Calculated properties

r²SCAN run on intermetallic Ba6Sr2RhAu in No. 225 finished: bare intraband plasma frequency ħω_p = 2.32 eV, lowest plasmon frequency = 4.31 eV, energy width of the transparent range above the plasmon = 0.00 eV, plasmonic FOM (−Re ε/Im ε) at 633 nm = 0.59, solar-weighted absorptance of an optically thick sample = 45 %, VLT (10 nm film) = 48 %